We ran r²SCAN+rVV10+SOC on Au4Ag in C2/m and found that its density of states within about 0.4 eV of the Fermi level is 0.256 states/eV per atom.
We ran MACE-MPA-0 (machine-learned potential) on intermetallic LaIrPt in Imma, #74 and found that its energy of formation is -0.9 eV per atom.
We ran r²SCAN on LaPtAl3 in I4mm and found that its volume is 20 Å³ per atom.
When intermetallic LiNi7 in Fm-3m, #225 (keeping the PtNi7 lattice) is calculated with r²SCAN, the density of states within about 0.2 eV of the Fermi level is 0.941 states/eV per atom, the spin polarisation near the Fermi level is -72.56 % and the largest spin moment on one atom is 0.778 μB.
We ran r²SCAN+D3(BJ)-ATM on Au3Tl2InO6 (gold thallium indium oxide) in C2/m, #12 and found that its volume is 16 Å³ per atom.
We ran r²SCAN on SnPbS2 (tin lead sulfide) in P-3m1, #164 and found that its calculated band gap is 0.0 eV. Measurements on SnPbS2 (Pnma) find an optical gap of 1.05 eV.
We ran HSE06 on Sr2WO5 (strontium tungsten oxide) in C2/c, #15 ((001)-plane biaxial strain: -2.4%) and found that its lattice constant a is 11.11 Å, its lattice constant b is 5.564 Å, its lattice constant c is 7.756 Å, its density is 6.421 g/cm³, its mean distance to the nearest neighbour is 2.031 Å and its shortest distance from W to its first shell of neighbours is 1.871 Å.
When wurtzite BeO is calculated with PBEsol, the lowest optical phonon at the zone centre (negative if imaginary) is 324.0 cm⁻¹, the mean electronic relative permittivity is 3.129, the long-wavelength refractive index (mean over directions) is 1.769 and the birefringence (extraordinary less ordinary index) is 0.019. As measured, it has an electronic permittivity of 3 (optical dielectric constant), a refractive index of 1.719 (bromellite (wurtzite type), at 589 nm) and a size of the birefringence of 0.015 (bromellite, at 589 nm).
When PbSi6C2Ge5 in R3m, #160 is calculated with LDA, the calculated band gap is 0.0 eV.
When Tl2Se (thallium selenide) in P-3m1, #164 is calculated with r²SCAN, the volume is 33 Å³ per atom.
When Mn2B2Si in Cmmm, #65 ((001)-plane biaxial strain: -1.6%) is calculated with HSE06, the calculated band gap is 0.0 eV.
We ran HSE06 on Hf4AgZnN2 (hafnium silver zinc nitride) in P-6m2, #187 and found that its calculated band gap is 0.0 eV.
We ran HSE03 on intermetallic Sc2Zn2Sn in Cmmm, #65 (remark: without LO-TO splitting) and found that its top optical phonon is 249 cm⁻¹.
We ran r²SCAN on Sr2RuHgO6 (strontium ruthenium mercury oxide) in C2/m, #12 and found that its net moment is 0.2 μB per atom.
When TiIrSi2 in Pmn21 is calculated with HSE06 (remark: doubtful: it includes the strain energy of another functional's geometry), the energy of formation is -0.7 eV per atom.
We ran HSE12s on Ca3MoO6 (calcium molybdenum oxide) in R-3, #148 (remark: doubtful) and found that its hole mass (harmonic mean over directions) is 3.688 m_e.
When intermetallic Y2Ga in I4/mcm, #140 is calculated with r²SCAN+rVV10+SOC, the volume is 27 Å³ per atom.
When intermetallic Fe3CoMn2 in P4/mmm, #123 is calculated with HSE06 (remark: doubtful: the cell isn't fully relaxed), the calculated band gap is 0.0 eV.
We ran TM on BaSr2ZnSi2O8 in P-3m1, #164 ((11-20)-plane biaxial strain: -0.75%) and found that its volume is 13 Å³ per atom.
We ran rVV10 on Co3Si (cobalt silicide) in P63/mmc, #194 (ε_[0001] = +1.2%, uniaxial) and found that its density of states within about 0.2 eV of the Fermi level is 1.172 states/eV per atom, its energy relative to the unstrained cell is 1.775 meV/atom and its uniaxial stress, positive in tension is 4.748 GPa.
When ScAlB4 (scandium aluminum boride) in P6/mmm, #191 (superlattice, 2/2 stacking) is calculated with HSE06 (remark: doubtful: it includes the strain energy of another functional's geometry), the energy of formation is -0.5 eV per atom.
We ran optB88-vdW on Ca2MgTe2S in Immm, #71 and found that its hole mass (harmonic mean over directions) is 0.659 m_e.
We ran WC on RhCuAl2 in Fm-3m and found that its volume is 13 Å³ per atom.
We ran PBEsol on KRb3Zn2Se4 (potassium rubidium zinc selenide) in Cm, #8 (remark: doubtful) and found that its hole mass (harmonic mean over directions) is 1.491 m_e.
We ran r²SCAN on ZnGeP2 in P-4m2, #115 ((001)-plane biaxial strain: +2%) and found that its energy relative to the unstrained cell is 6.791 meV/atom and its mean in-plane stress, positive in tension is 2.715 GPa.
When NaLiRaSnSe4 in I-4 (+1.2% uniaxial strain along [001]) is calculated with PBEsol, the calculated band gap is 1.9 eV.
When CaF2-type CrO2 is calculated with PET-OMat-S (machine-learned potential), the lowest optical phonon at the zone centre (negative if imaginary) is 408.7 cm⁻¹.
When Ca4Mg2SbAsBi2 in Cm, #8 is calculated with LDA (remark: doubtful: it includes the strain energy of another functional's geometry), the energy of formation is -0.9 eV per atom.
When wurtzite BN (ε_[11-20] = -1.5%, uniaxial) is calculated with rSCAN, the energy relative to the unstrained cell is 4.254 meV/atom and the uniaxial stress, positive in tension is -15.20 GPa.
When cinnabar (HgS) in P3221, #154 ((10-10)-plane biaxial strain: -4.5%) is calculated with DD-r²SCANH, the calculated band gap is 2.0 eV. Measurements on unstrained HgS (red HgS, P3121) find a band gap of 2.1 eV.
We ran MACE-MPA-0 (machine-learned potential) on Cu2HgSnTe3Se in Cm and found that its transverse speed of sound in a polycrystal is 1.572 km/s and its elastic Debye temperature is 169.3 K.
When Mo3SnS7Te in P3m1, #156 (ε_[1-100] = -0.5%, uniaxial) is calculated with rVV10, the lowest optical phonon at the zone centre (negative if imaginary) is 13.79 cm⁻¹.